{"compound": "WAl4", "space_group": "Cm, No. 8", "system": "crystal structure from r2SCAN, cell edges c, a, b in order of increasing length", "method": "r²SCAN + Boltzmann transport with a constant mean free path", "remark": "not checked against measurements", "transverse Lorentz-force magnetoresistance Δρ/ρ (mean over three axes, B × MFP = 100 T nm) [%]": 1.2, "transverse Lorentz-force magnetoresistance Δρ/ρ (mean over three axes, B × MFP = 1000 T nm) [%]": 40, "longitudinal orbital MR (three-axis average, field × mean free path = 100 T nm) [%]": 0.35, "longitudinal orbital MR (three-axis average, field × mean free path = 1000 T nm) [%]": 11}
{"compound": "LaRhSn", "space_group": "P-62m, No. 189", "system": "after r2SCAN structural relaxation", "method": "HSE06 + Boltzmann transport with a constant mean free path", "remark": "not checked against measurements", "transverse Lorentz-force magnetoresistance Δρ/ρ (mean over three axes, B × MFP = 100 T nm) [%]": 2.6, "transverse Lorentz-force magnetoresistance Δρ/ρ (mean over three axes, B × MFP = 1000 T nm) [%]": 58, "longitudinal orbital MR (three-axis average, field × mean free path = 100 T nm) [%]": 1.4, "longitudinal orbital MR (three-axis average, field × mean free path = 1000 T nm) [%]": 27}
{"compound": "C15 CaPd2", "space_group": "Fd-3m, No. 227", "system": "after r2SCAN structural relaxation", "method": "HSE06 + Boltzmann transport with a constant mean free path", "remark": "not checked against measurements", "transverse Lorentz-force magnetoresistance Δρ/ρ (mean over three axes, B × MFP = 100 T nm) [%]": 1.3, "transverse Lorentz-force magnetoresistance Δρ/ρ (mean over three axes, B × MFP = 1000 T nm) [%]": 53, "longitudinal orbital MR (three-axis average, field × mean free path = 100 T nm) [%]": 0.56, "longitudinal orbital MR (three-axis average, field × mean free path = 1000 T nm) [%]": 13}
{"compound": "YRh2Si", "space_group": "P63/mmc, No. 194", "system": "after r2SCAN structural relaxation", "method": "HSE06 + Boltzmann transport with a constant mean free path", "remark": "not checked against measurements", "transverse Lorentz-force magnetoresistance Δρ/ρ (mean over three axes, B × MFP = 100 T nm) [%]": 4.2, "transverse Lorentz-force magnetoresistance Δρ/ρ (mean over three axes, B × MFP = 1000 T nm) [%]": 80, "longitudinal orbital MR (three-axis average, field × mean free path = 100 T nm) [%]": 2.1, "longitudinal orbital MR (three-axis average, field × mean free path = 1000 T nm) [%]": 22}
{"compound": "Sc4NCl6", "space_group": "Pbam, No. 55", "system": "crystal structure from r2SCAN, cell edges c, a, b in order of increasing length", "method": "PBEsol + Boltzmann transport with a constant mean free path", "remark": "not checked against measurements", "transverse Lorentz-force magnetoresistance Δρ/ρ (mean over three axes, B × MFP = 100 T nm) [%]": 1.9, "transverse Lorentz-force magnetoresistance Δρ/ρ (mean over three axes, B × MFP = 1000 T nm) [%]": 54, "longitudinal orbital MR (three-axis average, field × mean free path = 100 T nm) [%]": 2.2, "longitudinal orbital MR (three-axis average, field × mean free path = 1000 T nm) [%]": 62}
{"compound": "cubic Laves phase NbBe2", "system": "after r2SCAN structural relaxation", "method": "LAK + Boltzmann transport with a constant mean free path", "remark": "not checked against measurements", "transverse Lorentz-force magnetoresistance Δρ/ρ (mean over three axes, B × MFP = 100 T nm) [%]": 1.4, "transverse Lorentz-force magnetoresistance Δρ/ρ (mean over three axes, B × MFP = 1000 T nm) [%]": 54, "longitudinal orbital MR (three-axis average, field × mean free path = 100 T nm) [%]": 0.90, "longitudinal orbital MR (three-axis average, field × mean free path = 1000 T nm) [%]": 20}
{"compound": "KGa", "space_group": "Pnma", "system": "r2SCAN structure, axes b < c < a", "method": "r²SCAN with spin–orbit coupling + Boltzmann transport with a constant mean free path", "remark": "not checked against measurements", "transverse Lorentz-force magnetoresistance Δρ/ρ (mean over three axes, B × MFP = 100 T nm) [%]": 7.8, "transverse Lorentz-force magnetoresistance Δρ/ρ (mean over three axes, B × MFP = 1000 T nm) [%]": 120, "longitudinal orbital MR (three-axis average, field × mean free path = 100 T nm) [%]": 3.9, "longitudinal orbital MR (three-axis average, field × mean free path = 1000 T nm) [%]": 33}
{"compound": "eta2-CuAl", "space_group": "C2/m", "system": "r2SCAN structure, axes b < c < a", "method": "LAK + Boltzmann transport with a constant mean free path", "remark": "not checked against measurements", "transverse Lorentz-force magnetoresistance Δρ/ρ (mean over three axes, B × MFP = 100 T nm) [%]": 1.7, "transverse Lorentz-force magnetoresistance Δρ/ρ (mean over three axes, B × MFP = 1000 T nm) [%]": 33, "longitudinal orbital MR (three-axis average, field × mean free path = 100 T nm) [%]": 0.86, "longitudinal orbital MR (three-axis average, field × mean free path = 1000 T nm) [%]": 17}